Calculated properties

Calculations on the Bi_Sb defect (5-fold site) in La2ZrRh4Sb3 (space group P-4m2) (1/9 substitution) with DFT (PBEsol) (remark: doubtful: it relaxed to a cell whose proportions differ from the given one's by over 8%) yield an electronic density of states near the Fermi level (within about 0.4 eV) of 0.725 states/eV per atom.
With r2SCAN+SOC, we obtain for a neutral Mg vacancy in MgGa3 (space group I4/mmm) (36-atom cell) an electronic density of states near the Fermi level (within about 0.4 eV) of 0.362 states/eV per atom.
With DFT-LDA, we obtain for Nb2MoVS8 (space group P-6m2) an electronic density of states near the Fermi level (within about 0.4 eV) of 0.564 states/eV per atom, a largest on-site spin moment of 0.000 μ_B and a spin polarization near the Fermi level of -5.68 %.
With r2SCAN meta-GGA, we obtain for Sr3Ir4Sn4 (space group I-42m) an electronic density of states near the Fermi level (within about 0.4 eV) of 0.462 states/eV per atom.
With HSE06 hybrid DFT, we obtain for the Mo_V defect in Nb6VAl (space group Pm-3) (1/4 substitution) an electronic density of states near the Fermi level (within about 0.4 eV) of 0.757 states/eV per atom.
Calculations on WPt (space group Amm2) with BEEF-vdW yield an electronic density of states near the Fermi level (within about 0.4 eV) of 0.610 states/eV per atom.
Calculations on the Ge_Al defect in NiCu2Al (space group I4/mmm) (dopant: Ge, 11.1%) with DFT (PBEsol) yield an electronic density of states near the Fermi level (within about 0.4 eV) of 0.432 states/eV per atom.
With PBEsol+U, we obtain for Sb substituting for V in MgV2O4 (space group I41/amd) (1 in 8) an electronic density of states near the Fermi level (within about 0.4 eV) of 0.123 states/eV per atom, a spin polarization near the Fermi level of 10.06 %, a net spin magnetic moment per cell of 3.628 μ_B and a largest on-site spin moment of 2.193 μ_B.
With LAK, we obtain for the Mn_Fe defect in BaFe2Al9 (space group P6/mmm) (1/4 substitution) an electronic density of states near the Fermi level (within about 0.4 eV) of 0.347 states/eV per atom, a spin polarization near the Fermi level of -41.09 %, a net spin magnetic moment per cell of 4.582 μ_B and a largest on-site spin moment of 2.624 μ_B.
Calculations on the Au_i^0 defect in Au4In7Bi (space group P-43m) (24-atom supercell) with AM05 yield an electronic density of states near the Fermi level (within about 0.4 eV) of 0.349 states/eV per atom.
Calculations on Ca substituting for Sn in alpha-Sn (space group Fd-3m) (1 in 32) with HSEsol yield an electronic density of states near the Fermi level (within about 0.4 eV) of 0.214 states/eV per atom.
Calculations on the V_Pd^0 defect (site 4 of 4) in Ta2Pd9Au (space group P4/mmm) (24-atom supercell) with r2SCAN meta-GGA yield an electronic density of states near the Fermi level (within about 0.4 eV) of 0.336 states/eV per atom.
With r2SCAN+D3(BJ)-ATM, we obtain for CaCuPtGe2 (space group I-4m2) an electronic density of states near the Fermi level (within about 0.4 eV) of 0.418 states/eV per atom.
Calculations on HfAuAl (space group P63/mmc) with r2SCAN meta-GGA yield an electronic density of states near the Fermi level (within about 0.4 eV) of 0.584 states/eV per atom.
With HISS, we obtain for a neutral Ta vacancy in ZrTaIr6 (space group P4/mmm) (32-atom cell) an electronic density of states near the Fermi level (within about 0.4 eV) of 0.483 states/eV per atom.
Calculations on the Ga_Zn^0 defect in Ca2LaZn2Ga2 (space group R-3m) (28-atom supercell) with r2SCAN meta-GGA yield an electronic density of states near the Fermi level (within about 0.4 eV) of 0.486 states/eV per atom.